First-principles data

At the r²SCAN+rVV10 level, monoclinic Li2TaNbO6 (C2/m, #12) shows a V/N of 11.7 A^3/atom.
At the DFT (r2SCAN) level, Sn3Si5 (P-43m) shows a V/N of 25.2 A^3/atom.